Simulation summary

[DFT-r2SCAN] Ba2Au3In4Sb (P-4m2, No. 115): imaginary dielectric function ε2 (interband only) at 3 eV = 12, imaginary dielectric function ε2 (interband only) at 5 eV = 5.7